DFT results

r2SCAN gives the Σ67(337)[1-10] symmetric tilt boundary in an fcc Ir bicrystal (remark: this method missed its lab check) a grain boundary energy of 1.388 J/m² and an excess volume per area of 0.25 Å.

r2SCAN predicts that the Σ43 (761)[-111] symmetric tilt grain boundary in bcc W (remark: this method missed its lab check) has a grain boundary energy of 2.185 J/m² and an excess volume per area of 0.18 Å.

r2SCAN gives the symmetric tilt grain boundary (114)[1-10] of C11b-type WSi2 (remark: not checked against measurements) a grain boundary energy of 2.038 J/m² and an excess volume per area of 0.17 Å.

PBEsol gives the Σ33 (441)[1-10] STGB in CsCl-type RuAl (remark: not checked against measurements) a grain boundary energy of 1.691 J/m².

PBEsol predicts that the asymmetric 68° grain boundary (-2 1 1 3)/(-2 1 1 -8) in hcp Ru (remark: not checked against measurements) has a grain boundary energy of 2.27 J/m².

PBEsol predicts that CsCl-type RhAl with a Σ3 (44-5)/(-2-27)[1-10] asymmetric tilt grain boundary (remark: not checked against measurements) has a grain boundary energy of 1.026 J/m².

RPBE gives the asymmetric 61.9° grain boundary (1 -5 5)/(-7 -1 1) (Σ17) in bcc Nb (remark: not checked against measurements; may depend on the cell's size) a grain boundary energy of 1.02 J/m².

r2SCAN predicts that the (-301) twin interface in monoclinic HfO2 (remark: not checked against measurements; a lower structure may exist) has a grain boundary energy of 1.717 J/m² and an excess volume per area of 0.56 Å.

r2SCAN predicts that the 90.0° [110] (-1 1 0)/(0 0 -1) ATGB in NiAl (CsCl structure) (remark: not checked against measurements) has a grain boundary energy of 1.27 J/m².

r2SCAN gives the Σ59 (553)[1-10] symmetric tilt grain boundary in fcc Ag (remark: this method missed its lab check) a grain boundary energy of 0.473 J/m² and an excess volume per area of 0.32 Å.

r2SCAN predicts that the [1-210] symmetric tilt grain boundary with boundary plane (10-11) in hcp Zr (remark: this method missed its lab check) has a grain boundary energy of 0.104 J/m² and an excess volume per area of 0.06 Å.

RPBE predicts that the Σ5 (001) twist grain boundary in fcc Cu (remark: the same calculation in r2SCAN missed its lab check) has a grain boundary energy of 0.670 J/m².

RPBE gives the asymmetric 35.4° grain boundary (1 -4 1)/(-11 -4 5) (Σ27) in bcc Ta (remark: not checked against measurements) a grain boundary energy of 1.27 J/m².

r2SCAN gives the Σ61 (650)[001] symmetric tilt grain boundary in fcc Al (remark: this method missed its lab check) a grain boundary energy of 0.42 J/m² and an excess volume per area of 0.24 Å.

r2SCAN predicts that the (22-41) twin boundary of MoP with the WC structure (remark: not checked against measurements) has a grain boundary energy of 1.886 J/m² and an excess volume per area of 0.34 Å.

RPBE predicts that the Σ17 (223)[1-10] symmetric tilt grain boundary in fcc Au (remark: the same calculation in r2SCAN missed its lab check) has a grain boundary energy of 0.231 J/m².